Calculated properties

tetragonal HfO<sub>2</sub> / r2SCAN (remark: doubtful: it includes the strain energy of another functional's geometry) / ΔE (vs. P21/c phase) 62.87 meV/atom